With PET-OMat-S (machine-learned potential), we obtain for GeSi$_{3}$ in P3m1, no. 156 (+1% biaxial strain in the (10-10) plane) a mean atomic volume of 21 Å^3/atom.